Computed values

According to ωB97M-V/C-PCM//B3LYP-D4, the aqueous oxidation of the Ge-H bond of GeH(GeH3)2-H (a cluster model of germanium) by H2O2 (1 further explicit water, etchant at 1 mol/L, one-step oxidation) (remark: this method missed its lab check; probably too high, as this functional overestimates saddles with a long O-O bond) has a Gibbs energy of the transition state relative to the separated reactants (Ge-O forms, H-O forms, Ge-H breaks and O-O breaks, 25 °C) of 176.8 kJ/mol. At the r2SCAN-D4/SMD//B3LYP-D4 level, the wet-etch reaction in which liquid water breaks the Si-Si bond of silicon modeled as a Si(SiH3)2(OH)-SiH3 cluster (no further explicit waters, etchant at 1 mol/L, direct path with no adduct) (remark: this method missed its lab check) shows a Gibbs energy of the transition state relative to the separated reactants (Si-O forms, Si-Si breaks and H transfer, 25 °C) of 149.1 kJ/mol and a Gibbs energy of the product complex relative to the separated reactants (25 °C) of -63.0 kJ/mol. At the LC-ωPBE-D3(BJ)/SMD//B3LYP-D4 level, Si–Cl bond scission by HF2⁻(aq) in the Si(SiH3)3–Cl cluster representing a halogen-etched Si surface (adduct-free direct pathway, 1 M etchant, 3 added explicit waters) (remark: this method missed its lab check; no saddle was found, so a constrained structure stands in for it) shows a Gibbs energy of the transition state relative to the separated reactants (Si-F forms and Si-Cl breaks, 25 °C) of 56.9 kJ/mol. According to ωB97M-V/C-PCM//B3LYP-D4, the reaction in which aqueous peracetic acid oxidizes the germanium–hydrogen bond of the Ge(GeH3)2(SiH3)-H cluster model for SiGe (oxidation by a one-step mechanism, 1 mol dm⁻³ etchant, 3 explicit water molecules added) (remark: this method missed its lab check; probably too high, as this functional overestimates saddles with a long O-O bond) has a Gibbs energy of the transition state relative to the separated reactants (Ge-O forms, H-O forms, Ge-H breaks and O-O breaks, 25 °C) of 140.3 kJ/mol. According to LC-ωPBE-D3(BJ)/SMD//B3LYP-D4, Si(CH3)2(OH)–OSi(OH)3 + H3PO4 (aqueous Si–O cleavage, low-k organosilicate cluster model) (adduct-free direct pathway, 1 M etchant, 3 added explicit waters) (remark: this method missed its lab check) has a Gibbs energy of the transition state relative to the separated reactants (Si-O forms, Si-O breaks and 2 H transfers, 25 °C) of 93.8 kJ/mol and a Gibbs energy of the product complex relative to the separated reactants (25 °C) of 19.2 kJ/mol.